Simulation summary

Crystal  Symmetry  System  Functional  Remark  Result
aqueous Hf(OH)₂F-OHf(OH)₃ + H₃PO₄ reaction (Hf–O cleavage, HfO₂ cluster model)  -  extra explicit waters: 3, etchant: 1 M, path: new group binds to the metal first  r²SCAN-D4/SMD//B3LYP-D4  this method missed its lab check; the change with temperature is unreliable; the metal has fewer neighbors than in many solids, so may react far more easily than its film; the metal may hold too few waters; ωB97M-V's barriers on metals are below measured ones; forms with a further bridge, which can be much lower, were left out  log10 of the pseudo-first-order Eyring rate constant per bond in s⁻¹ at 80 °C and 1 mol/L etchant 6.1; log10 of the pseudo-first-order Eyring rate constant per bond in s⁻¹ at 160 °C and 1 mol/L etchant 7.0
InAl3As4  P-43m  Rh on In's site, an ordered alloy  r²SCAN with HSE06 band edges  a charge may not be stable  most positive thermodynamically stable charge state 2 e; minimum stable charge q_min -2 e
amorphous InGaZnO_x (In/Ga/Zn molar ratio 1/3/6)  -  Zn atom (bonded to 4 O; 2.13 Å from the defect) at an O vacancy (charge +2; the missing O was bonded to 1 Ga and 3 Zn; nearest metals Zn at 2.0 Å, Zn at 2.1 Å, Zn at 2.1 Å, Ga at 2.5 Å and Zn at 3.2 Å)  LAK on r²SCAN geometries  such values missed their lab check; a learned potential made the glass  zinc-67 quadrupolar coupling C_Q -12.8 MHz
unsupported monolayer h-BN  -  one impact of a neutral 5 eV Cl atom, at normal incidence, trajectory 0.71 Å from an outermost B and 0.73 Å from an outermost N, 0 K substrate, depths referenced to the uppermost host atom, positive downward, negative above it  r²SCAN molecular dynamics  one trajectory, not a mean  Ek(projectile) at t = 1.3 fs 5.26 eV; Ek(projectile) at t = 13 fs 5.37 eV; Ek(projectile) at t = 24.7 fs 5.02 eV; Ek(projectile) at t = 40.2 fs 0.95 eV; Ek(projectile) at t = 82.1 fs 0.44 eV; Ek(projectile) at t = 124 fs 0.31 eV
monoclinic hafnia  -  Cu substitutional on Hf (Cu_Hf), defect charge -2, spin moment 1 μB, off-site Cu configuration, n_def = 1×10²⁰ cm⁻³, scattering by free carriers excluded  PBEsol (partly with r²SCAN force constants) + T-matrix and Boltzmann transport  the same calculation in r2SCAN missed its lab check on dopants that give free carriers; the defect's scattering is probably a little low; leaves out scattering by the defect's spin or reorientation; the host's anharmonic force constants fit less well than usual  mean defect scattering rate of 1.5 THz phonons 11 ns⁻¹; mean defect scattering rate of 2 THz phonons 36 ns⁻¹; mean defect scattering rate of 3 THz phonons 78 ns⁻¹; mean defect scattering rate of 4 THz phonons 84 ns⁻¹; mean defect scattering rate of 6 THz phonons 92 ns⁻¹; mean defect scattering rate of 8 THz phonons 110 ns⁻¹
InF₃ (011̄2)  -  reaction In* + 3 F* + CF3COOH(g) → In vacancy + InF2(CF3COO)(g) + HF(g) at a top In atom (originally bonded to 6 F), 1.17 nm² surface cell  rev-vdW-DF2//r²SCAN+rVV10  r2SCAN+rVV10 missed its lab check on which materials etch  overall reaction energy per atom removed 3.83 eV
bare β-Si₃N₄ (0001) surface  -  Ti atom (in C6H18N3Ti; bonded to 3 N, and to 3 N of the surface) of reacted Ti(NMe2)4 (split into C6H18N3Ti (on N and Si) and C2H6N (on Si)), θ = 0.67 nm⁻²  HSE06 ΔSCF on r²SCAN+rVV10 geometries  its lab check passed, but had no case like this; the surface is metastable, as it has a lower form; its calibration, in a metal, may not carry over; other products may be lower; less sure, as electrons probably drifted into a level that the hole pulls down; less sure for a transition metal in a compound  binding energy Eb of the titanium 2p3/2 level with respect to the vacuum level of the surface without adsorbates (calibrated to one measured line) 462.48 eV
Ta-terminated (0001) face of θ-TaN  -  ordered monolayer of the phosphonic acid C18H39O3P (R-PO(OH)2 → RPO3H* + ½ H2, R = octadecyl), 4.48 molecules/nm², 1 per cell  BEEF-vdW on rev-vdW-DF2 geometries  this kind of calculation missed its lab check; such changes were mostly too negative  WF shift vs. uncoated substrate -3.33 eV
Ir(CH₂CHCH₂)(CO)₃ adsorbed on the Ir(111) surface precovered with 3.1 × 10^14 CH₂CHCH₂/cm²  -  surface cell area 1.61 nm²  rev-vdW-DF2  this method missed its lab check on clean surfaces; a bond is so stretched that an adsorbate may be little more than its pieces; a ligand is bound by another atom than usual  adsorption energy E_ads (negative = bound) -3.06 eV
β-Ga2O3  C2/m  Ta on Ga's site, charge +1, spin 1/2, on the Ga site with 6 O at a mean 2.00 Å, about Cs symmetry, nucleus: O with 3 Ga at 1.89 to 2.08 Å and 1 Ta at 2.14 Å, 2.14 Å from the atom with the most spin, mean of 2 alike  DFT-HSE06  sensitive to the k-mesh  ¹⁷O A-tensor eigenvalue of smallest magnitude -0.82 MHz; principal component of A(¹⁷O) with the second-largest magnitude -1.25 MHz; ¹⁷O principal hyperfine coupling constant (largest in magnitude) -8.18 MHz; core-polarization contribution to the ¹⁷O isotropic hyperfine coupling constant 0.41 MHz
added Hf atom in a-TaC  -  relaxed from the largest voids, site-averaged  DFT-r2SCAN  this method missed its lab check; a learned potential made the glass; the glass settled further at some sites; single hops understate the barrier to diffusion  energy barrier of the most facile single hop 2.05 eV; E_sol(TS) of the lowest-barrier hop, ref. bulk Hf 0.16 eV
aqueous Sn(OH)₂F-OSn(OH)₃ + H₃PO₄ reaction (Sn–O cleavage, SnO₂ cluster model)  -  extra explicit waters: 3, etchant: 1 M, path: new group binds to the metal first  ωB97M-V/C-PCM//B3LYP-D4  this method missed its lab check; the change with temperature is unreliable; rough, as its top isn't a saddle; the metal has fewer neighbors than in many solids, so may react far more easily than its film; the metal may hold too few waters; ωB97M-V's barriers on metals are below measured ones; forms with a further bridge, which can be much lower, were left out  log10 of the pseudo-first-order Eyring rate constant per bond in s⁻¹ at 80 °C and 1 mol/L etchant 1.5; log10 of the pseudo-first-order Eyring rate constant per bond in s⁻¹ at 160 °C and 1 mol/L etchant 3.7
the gas-phase ligand exchange GeCl3CH2CH3 + Zn(C2H5)2 → GeCl2(CH2CH3)2 + Zn(C2H5)Cl  -  -  transition-state theory with Eckart tunneling on ωB97M-V//ωB97X-D3(BJ)  not checked against measurements  log10 k_HPL at 100 °C (k in cm³/molecule/s) -26.3; log10 k_HPL at 200 °C (k in cm³/molecule/s) -24.3; log10 k_HPL at 300 °C (k in cm³/molecule/s) -22.9; log10 k_HPL at 400 °C (k in cm³/molecule/s) -21.9
formation of Mo(C₆H₆)* and C₆H₆* from Mo(C₆H₆)₂* on molybdenum (321) precovered with NH at an areal density of 10.8 × 10¹⁴ cm⁻²  -  surface cell area 1.67 nm²  harmonic transition-state theory on optB88-vdW//rev-vdW-DF2  the same calculation in rev-vdW-DF2 missed its lab check on clean surfaces' barriers; a lower path may have been missed; may be too fast, as any rise to the separated fragments isn't counted  base-10 logarithm of the reaction probability per incident gas molecule at 300 °C, if not blocked by the layer -7.2
H-modified Cu(111) (4.6 H nm⁻² added to the bare surface)  -  recoil ejection of CuH from the surface, whole CuH group kicked away from the surface along its normal, ligands shared with neighbours included, 9 Cu-Cu, 1 Cu-H and 2 H-Cu surface bonds, Cu 0.91 Å below the topmost atom, 0.66 nm² slab cell at 0 K, single trajectory, 5.276 eV recoil  r²SCAN molecular dynamics  -  normal component of the CuH kinetic energy after 136.3 fs 0.55 eV
hydroxylated (1̄11) surface of monoclinic ZrO₂ with 4.5 bridging OH groups per nm²  -  band of the Zr-O stretch of O bonded to Hf and Zr (mixed with the symmetric Hf-O stretch of O bonded to Hf and Zr; the higher in wavenumber of 2 such; one mode per cell) at the reacting site after the step O-H* + O-HfCl3* → (O)2HfCl2* + HCl (earlier: HfCl4 binds at O-H and loses Cl as HCl), cell area 1.3 nm²  DFT-PBEsol  the product may have lower forms  average length of the stretching bonds 1.936 Å
alpha-aluminum oxide  -  Ca–C complex (Ca_Al–C_O), charge 0, spin 1/2, about C1 symmetry, nucleus: Al with 5 O at 1.77 to 2.20 Å and 1 C at 1.94 Å, 1.94 Å from the atom with the most spin  DFT-HSE06  this charge is never the stable one; the isotropic part lacks core polarization  smallest-magnitude principal value of the ²⁷Al hyperfine tensor 87.3 MHz; intermediate-magnitude principal value of the ²⁷Al hyperfine tensor 87.9 MHz; largest-magnitude principal component of A(²⁷Al) 118 MHz
the reaction cyclo[C(CH2CH3)CH2CH2CH2CH2]* → cyclo[C(CH2CH3)CH2CH2CH2CH]* + H* on Rh(100)  -  -  harmonic transition-state theory on rev-vdW-DF2  this method missed its lab check on barriers  200 °C forward rate constant, log10(k/s⁻¹) 12.8; 300 °C forward rate constant, log10(k/s⁻¹) 12.8; 400 °C forward rate constant, log10(k/s⁻¹) 12.8; log10 of the backward rate constant in site⁻¹ s⁻¹ at 300 °C and unit coverages 6.7
zinc-blende GaP  F-43m  Ti on Ga's site, charge -1, spin 1, about Td symmetry  r²SCAN on HSE06 geometries  -  total net spin on gallium atoms 0.23 electrons; total net spin on phosphorus atoms 0.25 electrons; total net spin on titanium atoms 1.52 electrons
rock salt GaN with Li on 12.5% of the cation sites and Si on 25% of the cation sites  -  stress-free, one quasi-random Ga30Si12Li6N48 cell  HSE06 on r²SCAN+rVV10 geometries  this method missed its lab check  calculated energy gap (counting any defect levels) 2.8 eV
Ta(CH₃)₃Cl₂···HBr precursor complex on the gas-phase protolysis pathway to Ta(CH₃)₃BrCl + HCl  -  singlet state  ωB97X-D3(BJ)  -  H–Cl distance (bond formed in the reaction) 2.54 Å; Mayer bond order (MBO) of the H–Cl bond created during the reaction 0.03
single Mo atom on free-standing ML 1H-MoS₂ with a pair of nearest-neighbour vacant S columns  -  -  r²SCAN+rVV10  not checked against measurements; leaving the opening costs more  through-sheet diffusion barrier from the deepest site 1.70 eV
reaction Ti(N(CH3)2)2Cl2* → Ti(N(CH3)2)2Cl* + Cl* on Al-terminated Al3Ti(110) precovered with 17.1 H per nm²  -  surface cell area 1.4 nm²  harmonic transition-state theory on optB88-vdW//rev-vdW-DF2  the same calculation in rev-vdW-DF2 missed its lab check on clean surfaces' barriers; the layer rearranges into a higher form than its reference, and a lower one may exist; the barrier may be far too high, as the path may not begin at the reactant's lowest pose; the search may have missed a lower arrangement of the layer; may be too fast, as any rise to the separated fragments isn't counted  200 °C forward rate constant, log10(k/s⁻¹) 8.3; 300 °C forward rate constant, log10(k/s⁻¹) 9.3; 400 °C forward rate constant, log10(k/s⁻¹) 10.1
silicon (Si)  -  C–Zn complex (Cᵢ–Zn_Si), total magnetic moment 0 μB for q = 0 and 1 μB for q = -1, metastable configuration at q = 0  DD-r²SCAN + one-dimensional multiphonon theory with HSE06 coupling  the same atoms are lower as another defect; from an extrapolated curve; other routes probably dominate; such values missed their lab check badly, and real capture can be far faster  σp(T = 300 K) for direct multiphonon capture of a hole at a defect of charge -1 6.4e-22 cm²
scission of the Si-N bond of Si(OH)₃-NHSiH₃ (a Si3N4 model cluster) by OH⁻ in aqueous solution  -  extra explicit waters: 4, etchant: 1 M, mechanism: associative, path: alternative to the lowest found  ωB97M-V/C-PCM//B3LYP-D4  this method missed its lab check; ωB97M-V's Si-N barriers are far below those from measured etch rates  overall free-energy barrier ΔG‡ (25 °C, largest climb from the reactants or any earlier minimum) 68.3 kJ/mol
H_i defect in amorphous In-W-Zn oxide, cation ratio In:W:Zn = 3:1:2  -  +1 charge, hydroxyl H on an O linked to In at 2.16, 2.16 Å, next O at 2.0 Å from H  DFT-r2SCAN  a learned potential made the glass; this method's wavenumbers just missed their lab check  harmonic vibrational frequency of the O-H stretch 3597 cm⁻¹; d(O–H) 0.974 Å; Bader charge on H 0.61 e
amorphous InGaZnO_x (In/Ga/Zn molar ratio 2/1/3)  -  mean spectrum of 8 random O atoms, pristine structure from quench run 4, 1 eV line broadening, absolute energy scale set by the measured peak of ZnO  r²SCAN with half a core hole  such values missed their lab check; a learned potential made the glass  rising-edge energy at 0.25 Mb in the O K-edge absorption spectrum 531.47 eV; center of gravity of the O K-edge absorption from 528 to 548 eV 538.54 eV; energy position of peak 1 of 3 in the O K-edge X-ray absorption near-edge structure 533.3 eV; O K-edge XAS peak position (peak 2 of 3) 535.0 eV; O K-edge XAS peak energy E_peak (3rd of 3) 537.5 eV
MgCl₂ bulk  R-3m  etch reaction MgCl2(s) + CNCH3(g) → MgCl2(CNCH3)(g)  r²SCAN+rVV10  -  overall reaction energy per atom removed 1.60 eV
one Hf atom on suspended single-layer 1H-MoTe₂ with one O substituting for Te on the upper side  -  -  RPBE on r²SCAN+rVV10 geometries  not checked against measurements; the top is a crossing of two electronic states; the atom pulls one of the sheet's from its place; from below, a trap on the path costs more to leave; assumes that the spin changes freely  Ea for penetration of the sheet from above, from the landing site 3.80 eV; through-layer migration barrier for an atom landing on the lower face, relative to its landing site 0.21 eV
gaseous GaCl2Br  -  name: bromodichlorogallium  binary-encounter-Bethe (BEB) theory on G0W0 levels//ωB97X-D3(BJ)  not checked against measurements  electron ionization (EI) cross-section peak energy 69 eV
amorphous In-Ga-Zn oxide (In:Ga:Zn = 1:2:1)  -  O atom (bonded to 3 Ga; 2.69 Å from the defect) at an O vacancy holding one H (charge -1; as H on metal; the missing O was bonded to 2 Ga and 1 Zn; nearest metals Ga at 1.4 Å, Ga at 2.1 Å, Zn at 2.6 Å, Ga at 2.9 Å and Ga at 3.1 Å)  HSE06 on r²SCAN geometries  such values missed their lab check; a learned potential made the glass; it may ionize in a larger cell; metals trap two of the electrons, and in HSE06 such forms are almost never as stable as charge +1  C_Q (e²qQ/h) of ¹⁷O 6.43 MHz
non-crystalline HfSiO₄  -  reaction Si-O + NH3 → Si-NH2 + H-O of one molecule with one Si-O bond, 3-bond average, typical sites  r²SCAN on r²SCAN+rVV10 geometries  barely checked against measurements; a learned potential made the glass; probably about 0.2 eV too low, to judge by coupled cluster on molecules; the search is unsure in glasses with a metal; at some sites the attacked bond doesn't fully break; the search may have missed a lower form; at some sites a higher saddle may lie on the way  transition state energy ETS (referenced to the free gas and pristine glass) 1.81 eV